Task: estimate the DFT-PBEsol result for zinc at the platinum position (Zn_Pt) in RhPtSi (rhodium platinum silicide) in F-43m, #216 (substituted fraction x = 1/8).
Answer: energy of substitution 1.00 eV